DFT-PBEsol predicts that MgZn6O7 (R3m) (+3% biaxial strain in the (0001) plane) has a volume of 12.3 A^3/atom.